Computed values

Formula & Space group & Functional & Remark & Heat of formation [eV/atom] \\
\hline
cubic Ta$_4$C$_3$P & Pm$\bar{3}$m & DFT (LDA) & - & -0.35 \\
monoclinic In$_3$Se$_2$S & Cm & PBE+D3(BJ) & - & -0.52 \\
rhombohedral GaIn$_3$SbP$_3$ & R3m & WC & - & -0.17 \\
monoclinic ordered GeS$_{0.5}$Te$_{0.5}$ & Cm & DFT (r2SCAN) & doubtful: it includes the strain energy of another functional's geometry & -0.08 \\